Computed values

- PbMg7S6Se2 (P3m1): PBEsol electron effective mass 1.24 m_e
- Hf5C4N (Immm): r²SCAN θ_D from elastic constants 568.5 K
- Ag3 Ru4 (R-3m), +2% biaxial strain parallel to (0001): PET-MAD-S 1.6 (machine-learned potential) E(ε) − E(0) 16.95 meV atom⁻¹, mean biaxial stress (tension positive) 8.650 GPa
- WRu4 (I4/m), on the lattice of WAl4: MACE-MPA-0 (machine-learned potential) B_0 289 GPa
- copper germanium telluride (Cu2GeTe3) (Imm2): r²SCAN DOS within ~0.2 eV of E_F 0.155 states/eV per atom
- Al1 Zn1 Zr2 (P4/mmm): PBEsol formation energy -0.37 eV atom⁻¹
- C6H11Cl3O2 (P21/c), at p = 4 GPa: r2SCAN+D3(BJ) calculated minimum direct energy gap 5.906 eV
- Br5 Cu1 Na4 (R3m): HSE06 calculated minimum direct energy gap 2.943 eV